Simulation summary

According to PBEsol, substitutional C (Si site) at the (111) twin boundary of NiSi in the MnP structure (0.88 solute atoms per nm²) (remark: not checked against measurements) has a segregation energy from the same sort of site in bulk NiSi (negative if bound) at the most stable site of -1.19 eV.